Calculated properties

the monoclinic P7Rb2Tl (021) surface [Cc, #9] was studied in r²SCAN+rVV10, where its specific surface energy equals 0.27 J/m2.

rhombohedral tungsten(IV) selenide (WSe2) [R3m, #160] (carriers: holes) was studied in a model fitted to full electron-phonon transport (PBEsol, on bands fitted to HSE06's), where its optimised power factor S²σ for hole doping (directional mean, model calibrated on full matrix elements) equals 30 μW/(cm K²).